Cu2AuSnSe4 (I-42m) by r²SCAN => G 17.9 GPa, Young's modulus (Y) 49.2 GPa, Poisson ratio 0.38, ρ 6.64 g/cc, incompressibility K 66.2 GPa, universal anisotropic index 0.91
Pd5Ag3 (Fmmm) by r²SCAN => G 48.6 GPa, Young's modulus (Y) 132 GPa, Poisson ratio 0.35, ρ 11.3 g/cc, incompressibility K 151 GPa, universal anisotropic index 1.1